Calculated properties

DFT (PBEsol) run on Y₃CoNi₂ (P4/mmm) finished: calculated bandgap = 0.00 eV
hybrid DFT (HSE06) run on ZnAlPS (R3m), biaxially strained by -1% in the (10-10) plane finished: calculated bandgap = 2.93 eV
HSEsol run on PdAu2In (P4/mmm) finished: calculated bandgap = 0.00 eV
hybrid DFT (HSE06) run on PbTiF₆ (Fm-3m), under uniaxial strain of -1.5% in the [001] direction finished: calculated bandgap = 5.32 eV
hybrid DFT (HSE06) run on Fr₂CuAgTiTe₄ (C222) finished: calculated bandgap = 1.76 eV
WC run on Ca₃MgSe₄ (Pm-3m) finished: calculated bandgap = 1.19 eV
HISS run on SrNi2Si2N (Fmmm) finished: calculated bandgap = 0.00 eV
hybrid DFT (HSE06) run on Pb₄MgSe₅ (R-3m) finished: calculated bandgap = 0.70 eV
hybrid DFT (HSE06) run on HfZr₃B₄ (Cm) finished: calculated bandgap = 0.00 eV
MS0 run on BaSrMg₄ (F-43m) finished: calculated bandgap = 0.00 eV
HSEsol run on Cu₄Zn₂Sn₂Se₇S (P1), P = 3 GPa finished: calculated bandgap = 0.77 eV
DFT (PBEsol) run on Zn₂Hg₂SeTe₃ (P3m1) finished: calculated bandgap = 0.00 eV